formula & space group & system & theory & theoretical bandgap energy [eV] & measured \\
\hline
tetragonal BaZrO$_3$ (barium zirconate) & I4/mcm & +4.5% [110]/[001] shear strain & vdW-DF3-opt1 & 3.03 & unstrained BaZrO3 (cubic perovskite, Pm-3m): band gap = 5.3 eV \\